TASK on r2SCAN geometries predicts that gallium-doped 4H-SiC (P6_3mc) containing 1.0×10²¹ cm⁻³ of substitutional Ga_C (2.08% of that sublattice) (periodic neutral impurity centers of 3m symmetry, hexagonal site with a first shell of 4 Si, pristine r2SCAN lattice vectors, non-SOC calculation) (remark: not checked against measurements; another form is close in energy, and other methods may prefer it; the valence band edge is ill-defined) has a calculated mean energy of the lowest minority-spin impurity band in the gap (above the valence band edge) of 0.78 eV, a calculated bottom of the lowest minority-spin impurity band in the gap (above the valence band edge) of 0.76 eV, a calculated top of the lowest minority-spin impurity band in the gap (above the valence band edge) of 0.80 eV, an electron filling of the lowest-energy minority-spin impurity band in the bandgap of 100 %, a share on Ga of the lowest minority-spin impurity band in the gap of 30 % and a fraction of the lowest minority-spin in-gap impurity band localized on the neighbors of Ga of 25 %.